Calculated properties

monoclinic PbZn2CdSe2Te2 [Cm, monoclinic] | r2SCAN | ΔE_f: -0.56 eV/atom
tetragonal VPdNi2Ge2 [P4mm, tetragonal] | PBEsol | ΔE_f: -0.35 eV/atom
rhombohedral Be2Cd2S3Te [R3m, rhombohedral] | revTPSS (remark: doubtful: it includes the strain energy of another functional's geometry) | ΔE_f: -0.54 eV/atom
Y4N2S2Se [C2/m] | PET-OMat-S (machine-learned potential) | ΔE_f: -1.94 eV/atom
rhombohedral LuGaAl2S6 [R3m, rhombohedral] | MACE-MPA-0+D3(BJ) (machine-learned potential) | ΔE_f: -1.28 eV/atom
IrCoSi2 [P21] | r2SCAN | ΔE_f: -0.52 eV/atom
rhombohedral Ir2Cu2Ni [R-3m, rhombohedral] | HSE06 | ΔE_f: 0.07 eV/atom
monoclinic Ba4PIBr4 [Cm, monoclinic] | LDA (remark: doubtful: it includes the strain energy of another functional's geometry) | ΔE_f: -2.22 eV/atom